Compound & System & Functional & Remark & Optical m* for n-type carriers [m₀] & Bare plasma frequency ω$_p$ [eV] \\
\hline
BP (F-43m) with Ge on 6.25% of the B sites (2.7×10²¹ cm⁻³) & periodic array of neutral dopants, at the undoped r2SCAN lattice, no spin-orbit coupling & LAK on r2SCAN geometries & the same calculation in HSE06 missed its lab check & 0.445 & 2.88 \\
2H-WSe2 (P63/mmc) with Cl on 2.08% of the Se sites (6.7×10²⁰ cm⁻³) & bulk layered crystal, periodic array of neutral dopants, at the undoped r2SCAN+rVV10 lattice, no spin-orbit coupling & HSE06 on r2SCAN+rVV10 geometries & this method missed its lab check; the sampled k-points may miss some valleys & 0.567 & 1.28 \\
Zn$_2$SnO$_4$ (P$_{4122}$) with 6.25% Sb substitution for Zn (1.5×10²¹ cm⁻³) & neutral dopant in a periodic supercell, site coordinated by 4 O, undoped r2SCAN lattice parameters, site symmetry 2, without SOC & TASK on r2SCAN geometries & the same calculation in HSE06 missed its lab check & 0.556 & 1.96 \\
3C-SiC (F-43m) at a substitutional Se doping level of 7.6×10²⁰/cm³ (1.56% of C sites) & periodic dopants in charge state q = 0, undoped lattice parameters from r2SCAN, w/o SOC & LAK on r2SCAN geometries & the same calculation in HSE06 missed its lab check; the mass is rough, as the band is strongly mixed & 0.375 & 2.36 \\
cubic SrTiO3 (Pm-3m) with Cl on 4.17% of the O sites (2.1×10²¹ cm⁻³) & periodic array of neutral dopants, at the undoped r2SCAN lattice, no spin-orbit coupling & r²SCAN & the same calculation in HSE06 missed its lab check; forms that distort the whole host were lower & 0.773 & 1.93 \\